{"formula": "Zn diffusion along the Σ11 (113)[1-10] symmetric tilt grain boundary in fcc Rh", "xc": "r2SCAN meta-GGA", "remark": "this method missed its lab check", "energy barrier for migration along [1-10] of the pair formed by Zn on a Rh site and a Rh vacancy [eV]": 0.92, "energy barrier for migration along [33-2] of the pair formed by Zn on a Rh site and a Rh vacancy [eV]": 1.71}